Computed values

r2SCAN run on amorphous In-Zn oxide (In:Zn = 1:5), H atom (of a hydroxyl; nearest O at 0.976 and 1.85 Å; its O has Zn at 1.96 Å (which has 4 O), Zn at 2.00 Å (4 O), Zn at 2.21 Å (5 O)) at interstitial H (charge -1; as a hydroxyl; nearest metals Zn at 2.3 Å, Zn at 2.5 Å, Zn at 2.5 Å, Zn at 2.5 Å and In at 2.8 Å) (remark: such values missed their lab check, which had only other elements; a learned potential made the glass; it may ionize in a larger cell; metals trap two of the electrons, and in HSE06 such forms are almost never as stable as charge +1; includes a lasting rearrangement of the glass) finished: quadrupole coupling C_Q of ²H = 0.258 MHz, field-gradient asymmetry η = 0.05
LAK on r2SCAN geometries run on amorphous In-Ga oxide (In:Ga = 1:5), H atom (neighbours Ga at 1.69 Å (which has 4 O), Ga at 1.88 Å (4 O); nearest O at 2.39 and 2.42 Å) at an O vacancy holding one H (charge +1; as H on metal; the missing O was bonded to 4 Ga; nearest metals Ga at 1.9 Å, Ga at 2.1 Å, Ga at 2.5 Å, Ga at 2.7 Å and Ga at 3.0 Å) (remark: such values missed their lab check, which had only other elements; a learned potential made the glass; the structure isn't a minimum in HSE06; includes a lasting rearrangement of the glass) finished: quadrupole coupling C_Q of ²H = 0.043 MHz, field-gradient asymmetry η = 0.86
r2SCAN run on a-In–Ga–Zn–O with cation ratio In:Ga:Zn = 4:1:1, H atom (of a hydroxyl; nearest O at 0.976 and 1.97 Å; its O has In at 2.09 Å (which has 6 O), In at 2.19 Å (5 O)) at interstitial H (charge +1; as a hydroxyl; nearest metals Zn at 2.5 Å, In at 2.6 Å, In at 2.6 Å, In at 3.3 Å and Zn at 3.4 Å) (remark: such values missed their lab check, which had only other elements; a learned potential made the glass) finished: quadrupole coupling C_Q of ²H = 0.261 MHz, field-gradient asymmetry η = 0.07
LAK on r2SCAN geometries run on amorphous ternary oxide containing gallium and zinc in a mole ratio of 5 to 1, H atom (neighbours Ga at 1.62 Å (which has 3 O), Ga at 1.79 Å (4 O); nearest O at 2.54 and 2.55 Å) at an O vacancy holding one H (charge -1; as H on metal; the missing O was bonded to 3 Ga; nearest metals Ga at 1.8 Å, Ga at 1.8 Å, Ga at 2.5 Å, Ga at 3.4 Å and Ga at 3.7 Å) (remark: such values missed their lab check, which had only other elements; a learned potential made the glass; metals trap two of the electrons) finished: quadrupole coupling C_Q of ²H = 0.086 MHz, field-gradient asymmetry η = 0.15